Simulation summary

| Compound | Symmetry | Method | Remark | E_mix (ref. TaNbWC3 and VNbWC3, both I4mm) [meV per atom] |
|---|---|---|---|---|
| C6 Nb2 Ta1 V1 W2 | No. 38 | MACE-MPA-0 (machine-learned potential) | doubtful: the cell and its end members may not have kept one structure | -3.833 |